Simulation summary

1. SrTiO3/KTa0.5Sb0.5O3 on SrTiO3(001): a dielectric-dependent hybrid + spin-orbit coupling Ev(SrTiO3) - Ev(KTa0.5Sb0.5O3) 0.915 eV, computed band gap of SrTiO3 3.447 eV, computed band gap of KTa0.5Sb0.5O3 5.484 eV
2. SrSnO3/Pb0.5Sr0.5HfO3 on PrScO3(001): a dielectric-dependent hybrid + spin-orbit coupling Ev(SrSnO3) - Ev(Sr0.5Pb0.5HfO3) -1.455 eV, computed band gap of SrSnO3 4.331 eV, computed band gap of Pb0.5Sr0.5HfO3 4.147 eV
3. AlN/Ga0.75Al0.25N on AlN(0001): HSE06 + spin-orbit coupling (remark: this method failed a lab check: barrier for holes) Ev(AlN) - Ev(Al0.25Ga0.75N) -0.637 eV
4. SrSn0.5Hf0.5O3/KTaO3 on SrSn0.5Hf0.5O3(001): a dielectric-dependent hybrid + spin-orbit coupling Ev(SrHf0.5Sn0.5O3) - Ev(KTaO3) -0.640 eV, computed band gap of SrSn0.5Hf0.5O3 6.754 eV, computed band gap of KTaO3 3.614 eV